Calculated properties

Q: What does DFT-PBEsol give for CsNO3 (Pa-3)?
A: The formation energy is -1.10 eV/atom.
Experiment gives CsNO3 (P31) a formation enthalpy of -494 kJ/mol (298 K).